Calculated properties

Compound & Case & Functional & Remark & ¹⁷O quadrupole coupling constant (C_Q) [MHz] \\
\hline
low-density amorphous structure of InGaZnO$_{4}$ at 5.53 grams per cubic centimetre & O atom (bonded to 1 In and 3 Zn; 3.67 Å from the defect) at interstitial H (charge -1; as a hydroxyl; nearest metals Ga at 2.3 Å, Zn at 2.4 Å, Zn at 2.7 Å, Ga at 2.8 Å and In at 2.9 Å) & HSE06 on r2SCAN geometries & such values missed their lab check; a learned potential made the glass; metals trap two of the electrons, and in HSE06 such forms are almost never as stable as charge +1 & -1.42 \\